Computed values

[transition-state theory on rev-vdW-DF2//r2SCAN+rVV10] a-Si3N4 with 4.3 NH2/nm² and 4.3 NH/nm², reaction [C2H3O2]* + RuCpEt(CO)2 → [C2H3O2]Ru(C5H5)Et(CO)* + CO (RuCpEt(CO)2 = dicarbonyl(cyclopentadienyl)(ethyl)ruthenium) at a full inhibitor layer of acetic acid (bound by AcOH + NH2* → C2H3O2* + NH3; 4.3 per nm²), lateral cell area 1.16 nm², under 10 Pa of gas (remark: not checked against measurements; from a constrained structure, not a true saddle; its edge-sharing tetrahedra may be unusually reactive; one patch of a glass that a learned potential made; the slab has a lower form; with estimated vibrations): log10 of the rate constant from the adsorbed state in s⁻¹ at 250 °C = -10.6
[transition-state theory on rev-vdW-DF2//r2SCAN+rVV10] methylated amorphous SiO2 (a model of SiOCH), with 2.8 Si-CH3 and 1.4 OH per nm², reaction O-H* + MoOCl4 → O-MoCl4(OH)*, 1.45 nm² cell, gas at 10 Pa (remark: this method missed its lab check on sticking probabilities; one patch of a glass that a learned potential made; the slab may have a lower form; with estimated vibrations): log10 of the rate constant from the adsorbed state in s⁻¹ at 250 °C = 1.6
[transition-state theory on optB88-vdW//r2SCAN+rVV10] pristine Cu(111), reaction HfCp(NMe2)3 → Hf(C5H5)(NMe2)2* + NMe2* (HfCp(NMe2)3 = (cyclopentadienyl)tris(dimethylamido)hafnium) at a full inhibitor layer of methanesulfonic acid (bound by MeSO3H → CH3SO3* + ½ H2; 5.4 per nm²), lateral cell area 1.48 nm², under 10 Pa of gas (remark: not checked against measurements; a lower path may exist; a surface atom is drawn up, over an unknown barrier; an inhibitor lifts off the surface, over an unknown barrier; an unconfirmed saddle; includes a rearrangement of the surface; the inhibitors move aside, over an unknown barrier; the reference layer relaxed to a lower form; with estimated vibrations): log10 of the rate constant from the adsorbed state in s⁻¹ at 250 °C = -3.4
[transition-state theory on HSE06-D3(BJ)//r2SCAN+rVV10] native oxide of molybdenum, modeled as amorphous MoO3 with 4.1 OH per nm², reaction O-H* + MoOCl4 → O-MoCl4(OH)*, lateral cell area 1.46 nm², under 10 Pa of gas (remark: r2SCAN+rVV10 missed its lab check on sticking probabilities; an upper limit; from a constrained structure, not a true saddle; one patch of a glass that a learned potential made; with estimated vibrations): log10 of the rate constant from the adsorbed state in s⁻¹ at 250 °C = -1.4
[transition-state theory on optB88-vdW//r2SCAN+rVV10] hydroxylated monoclinic ZrO2(-111) with 4.5 bridging OH nm⁻², reaction O-H* + Ru(tmm)(CO)3 → O-Ru(CO)3(tmm·H)* (Ru(tmm)(CO)3 = tricarbonyl(trimethylenemethane)ruthenium) at a full inhibitor layer of bis(dimethylamino)dimethylsilane (bound by SiMe2(NMe2)2 + H* → SiC4H12N* + C2H7N; 2.3 per nm²), less one molecule per cell,, lateral cell area 1.33 nm², under 10 Pa of gas (remark: not checked against measurements; with estimated vibrations): log10 of the rate constant from the adsorbed state in s⁻¹ at 250 °C = 0.6
[transition-state theory on ωB97M-V//r2SCAN+rVV10] amorphous HfO2 film surface with an areal OH density of 6.7/nm², reaction Ta(NMe2)5 → Ta(NMe2)4* + NMe2* (with one of the surface's OH pulled off it and onto the Ta, so that the unit has no bond to the surface; Ta(NMe2)5 = pentakis(dimethylamido)tantalum), lateral cell area 1.19 nm², under 10 Pa of gas (remark: r2SCAN+rVV10 missed its lab check on sticking probabilities; a lower, reacted state exists; one patch of a glass that a learned potential made; with estimated vibrations): log10 of the rate constant from the adsorbed state in s⁻¹ at 250 °C = 3.7
[transition-state theory on optB88-vdW//r2SCAN+rVV10] pristine Co(0001), reaction MoO2Cl2 → MoO2Cl* + Cl* at a full inhibitor layer of ethanol (bound by EtOH → C2H5O* + ½ H2; 5.4 per nm²), lateral cell area 1.47 nm², under 10 Pa of gas (remark: not checked against measurements; from a constrained structure, not a true saddle; the adsorbed precursor is ionized, so this holds only at about one per cell; the inhibitors move aside, over an unknown barrier; the top may be a constrained point on the way into the layer; with estimated vibrations): log10 of the rate constant from the adsorbed state in s⁻¹ at 400 °C = 8.4
[transition-state theory on rev-vdW-DF2//r2SCAN+rVV10] pristine W(110), reaction Hf(OtBu)4 → Hf(OtBu)3* + OtBu* (Hf(OtBu)4 = tetrakis(tert-butoxo)hafnium) at a full inhibitor layer of acetic acid (bound by AcOH → C2H3O2* + ½ H2; 7.4 per nm²), lateral cell area 1.48 nm², under 10 Pa of gas (remark: not checked against measurements; a surface atom is drawn up, over an unknown barrier; from a constrained structure, not a true saddle; the inhibitors move aside, over an unknown barrier; with estimated vibrations): log10 of the rate constant from the adsorbed state in s⁻¹ at 250 °C = -70.8
[transition-state theory on rev-vdW-DF2//r2SCAN+rVV10] pristine TiN(100), reaction Mo(NtBu)2(NMe2)2 → Mo(NtBu)2(NMe2)* + NMe2* (Mo(NtBu)2(NMe2)2 = bis(tert-butylimido)bis(dimethylamido)molybdenum) at a full inhibitor layer of butylphosphonic acid (bound by BuPO3H2 → PC4H10O3* + ½ H2; 5.6 per nm²), less one molecule per cell,, lateral cell area 1.78 nm², under 10 Pa of gas (remark: not checked against measurements; from a constrained structure, not a true saddle; with estimated vibrations): log10 of the rate constant from the adsorbed state in s⁻¹ at 250 °C = -63.1
[transition-state theory on optB88-vdW//r2SCAN+rVV10] pristine Ru(0001), reaction [C4H9S]* + Ru(EtCp)(dmpd) → dmpd* + [C4H9S]Ru(EtCp) (Ru(EtCp)(dmpd) = (2,4-dimethylpentadienyl)(ethylcyclopentadienyl)ruthenium) at a full inhibitor layer of butanethiol (bound by BuSH → C4H9S* + ½ H2; 5.7 per nm²), lateral cell area 1.57 nm², under 10 Pa of gas (remark: not checked against measurements; from a constrained structure, not a true saddle; with estimated vibrations): log10 of the rate constant from the adsorbed state in s⁻¹ at 250 °C = -54.9
[transition-state theory on rev-vdW-DF2//r2SCAN+rVV10] amorphous Al2O3 film surface with an areal OH density of 7.2/nm², reaction [C6H5N]H* + MoO2Cl2 → [C6H5N]MoO2Cl* + HCl at a full inhibitor layer of aniline (bound by aniline + OH* → C6H6N* + H2O; 4.5 per nm²), less one molecule per cell,, lateral cell area 1.11 nm², under 10 Pa of gas (remark: not checked against measurements; one patch of a glass that a learned potential made; the slab has a lower form; with estimated vibrations): log10 of the rate constant from the adsorbed state in s⁻¹ at 400 °C = 8.1
[transition-state theory on optB88-vdW//r2SCAN+rVV10] amorphous Ta2O5 film surface with an areal OH density of 4.7/nm², reaction O-H* + Ru(tmm)(CO)3 → O-Ru(CO)3(tmm·H)* (Ru(tmm)(CO)3 = tricarbonyl(trimethylenemethane)ruthenium) at a full inhibitor layer of bis(dimethylamino)dimethylsilane (bound by SiMe2(NMe2)2 + H* → SiC4H12N* + C2H7N; 3.1 per nm²), lateral cell area 1.27 nm², under 10 Pa of gas (remark: not checked against measurements; an upper limit; from a constrained structure, not a true saddle; one patch of a glass that a learned potential made; the slab has a lower form; the true top may be higher; with estimated vibrations): log10 of the rate constant from the adsorbed state in s⁻¹ at 250 °C = -11.0
[transition-state theory on optB88-vdW//r2SCAN+rVV10] bare Mo(110), reaction [C5H7O2]* + Hf(NMe2)4 → NMe2* + [C5H7O2]Hf(NMe2)3* (Hf(NMe2)4 = tetrakis(dimethylamido)hafnium) at a full inhibitor layer of acetylacetone (enol) (bound by Hacac → C5H7O2* + ½ H2; 3.3 per nm²), less one molecule per cell,, 1.54 nm² cell, gas at 10 Pa (remark: not checked against measurements; the reference layer relaxed to a lower form; with estimated vibrations): log10 of the rate constant from the adsorbed state in s⁻¹ at 250 °C = -2.2
[transition-state theory on HSE06-D3(BJ)//r2SCAN+rVV10] bare Si0.5Ge0.5(100), with buckled dimers (p(2×2)), reaction Ge2H6 → GeH2* + H* + GeH3* (in which further bonds part too), 1.22 nm² cell, gas at 10 Pa (remark: r2SCAN+rVV10 missed its lab check on sticking probabilities; a lower path may exist; one random arrangement of the alloy; with estimated vibrations): log10 of the rate constant from the adsorbed state in s⁻¹ at 250 °C = 5.8
[transition-state theory on HSE06-D3(BJ)//r2SCAN+rVV10] Cu2O(100) with 5.6 bridging OH per nm² (a model of copper's native oxide), reaction Hf(NEtMe)4 → Hf(NEtMe)3* + NEtMe* (with further changes of bonds; Hf(NEtMe)4 = tetrakis(ethylmethylamido)hafnium), 1.43 nm² cell, gas at 10 Pa (remark: r2SCAN+rVV10 missed its lab check on sticking probabilities; a higher saddle may lie on the way; an unconfirmed saddle; from a constrained structure, not a true saddle; with estimated vibrations): log10 of the rate constant from the adsorbed state in s⁻¹ at 250 °C = 6.8
[transition-state theory on optB88-vdW//r2SCAN+rVV10] bare Pt(111), reaction Ru(tmm)(CO)3 → C7H5O3Ru* + H* (by C-H scission; Ru(tmm)(CO)3 = tricarbonyl(trimethylenemethane)ruthenium) at a full inhibitor layer of (dimethylamino)trimethylsilane (bound by SiMe3(NMe2) → SiC5H14N* + ½ H2; 1.8 per nm²), 1.67 nm² cell, gas at 10 Pa (remark: not checked against measurements; the inhibitors move aside, over an unknown barrier; with estimated vibrations): log10 of the rate constant from the adsorbed state in s⁻¹ at 250 °C = -4.2